DFT results

Cu7Cd6 (space group I-43m) / DFT (r2SCAN) / bulk modulus: 92 GPa
ordered HgAs1.5P0.5 (001) surface (space group Pc, #7) / DFT (r2SCAN) / surface energy: 0.31 J/m²
Be4CuO5 (space group P4_2/mmc, #131) / r²SCAN+U / largest atomic moment: 0.66 μB / magnetisation: 0.00 T / lead of parallel spins over the best other order: -3 meV per magnetic atom
Al2Ge2O7 (space group C2/c) / DFT (r2SCAN) / density: 4.10 g/cm³ / energy above competing phases: 28 meV/atom / cohesive energy: 5.64 eV/atom
HfO(SeO3) (space group C2/c) / r²SCAN+D4 / bulk modulus: 33 GPa
Ir2FeLi4O8 (space group I4/mmm, #139) / DFT (r2SCAN) / volume: 9.1 Å³ per atom
PdCsTe (space group Pnma, #62) / DFT (r2SCAN) / volume: 36.9 Å³ per atom
LiAl2 (space group P63/mmc) / r²SCAN with the coupling to phonons / Sommerfeld coefficient γ in r2SCAN: 2.99 mJ/(mol K²)
Na9RhSi6O18 (space group R3c) / r²SCAN+rVV10 / density: 3.29 g/cm³ / energy above competing phases: 23 meV/atom / cohesive energy: 5.34 eV/atom
AcMg2In (space group Fm-3m) / DFT (PBEsol) / bulk modulus: 40 GPa
AlZnAsSe (space group Pmm2, #25) / r²SCAN+rVV10 / shear modulus: 36 GPa / Young's modulus: 92 GPa
LiBeP (space group P4/nmm) / HSE06 with spin-orbit coupling where it matters, over all directions / electron effective mass: 0.33 electron masses
UBiCsO6 (space group Imma, #74), temperature: 900, bands: hse06, carriers: electrons, doping: 19 / strained cells' stresses (r²SCAN) / longitudinal modulus, as AMSET was given it: 144 GPa
WB2 (110) surface (space group Pmmn, #59) / DFT (r2SCAN) / work function: 4.69 eV
Cs2SnBrCl5 (space group I4mm), temperature: 300 / Boltzmann equation in the hybrid HSE06 / mean width of the phonons, as a share of their frequency, at 300 K by the Boltzmann equation in HSE06: 14.82 %
Yb4Bi3 (space group I-43d) / DFT (PBEsol) / density: 10.63 g/cm³ / states at Fermi level: 1.86 per eV per atom